Calculated properties

MACE-MPA-0 (machine-learned potential) predicts that intermetallic FeCo4Ga3 (space group R-3m, no. 166) has a lowest zone-center optical phonon frequency (negative if imaginary) of 126.0 cm-1.
GGA-PBEsol gives MoPtSi (molybdenum platinum silicide) (space group Cmmm, no. 65) a lowest zone-center optical phonon frequency (negative if imaginary) of -38.23 cm-1.
GGA-PBEsol gives Sc3BiN (scandium bismuth nitride) (space group Pm-3m, no. 221) a lowest zone-center optical phonon frequency (negative if imaginary) of 133.7 cm-1.
PET-MAD-S 1.6 (machine-learned potential) gives Sr2AgLiTe2F2 (space group P-4m2, no. 115) a lowest zone-center optical phonon frequency (negative if imaginary) of 54.89 cm-1.
r2SCAN meta-GGA gives Pb2MgSi2O7 (space group P-421m) a lowest zone-center optical phonon frequency (negative if imaginary) of 36.21 cm-1.
HSE06 hybrid DFT gives AlTi4GeC2 (space group P-6m2, no. 187) a lowest zone-center optical phonon frequency (negative if imaginary) of 106.4 cm-1.
GGA-PBEsol predicts that HfBaN2O8 (space group P-3m1, no. 164) has a lowest zone-center optical phonon frequency (negative if imaginary) of -157.3 cm-1, an onset of the high-absorption region (α ≥ 10/μm) of 4.428 eV, a reflectivity at 589 nm of 10.41 %, a refractive index at 589 nm of 1.952, an imaginary part of the refractive index at 589 nm of 0.000 and a refractive index at 193 nm of 2.368.
MACE-MPA-0 (machine-learned potential) gives Ga2PAs (space group P3m1, no. 156) a lowest zone-center optical phonon frequency (negative if imaginary) of 56.53 cm-1.